Computed values

r2SCAN run on ordered Hf3Sn0.5Ge0.5N (No. 12), 2 + 2 superlattice finished: mean interatomic distance between germanium and its 8 nearest neighbouring atoms = 2.779 Å, mean interatomic distance between tin and its 8 nearest neighbouring atoms = 2.911 Å